DFT results

Formula	Space group	Functional	Lightness in the CIE L*a*b* color space	a*	b* (CIELAB color)	C* (CIELAB color)
Pd₃RhBa₂Sb₄	P4̄m2	r2SCAN	71	9	12	15
MgIr2Si2	I4/mmm	r2SCAN	80	-1	0.00	1
ZrCaAs₂	R3m	r2SCAN	62	10	0.00	10
In₈Au₂Ir₃	Cmmm	r2SCAN	76	1	3	3